Simulation summary

| Formula | Method | Remark | Dissociation energy (T = 0 K) [eV] |
|---|---|---|---|
| gas-phase dissociation S(OiPr)2⁺ → S(OiPr)⁺ + OiPr | ωB97M-V//ωB97X-D3(BJ) | not checked against measurements | 3.57 |
| gas-phase dissociation Zr(NCO)(NMe2)3⁺ → Zr(NMe2)3⁺ + NCO | ωB97M-V//ωB97X-D3(BJ) | not checked against measurements | 3.28 |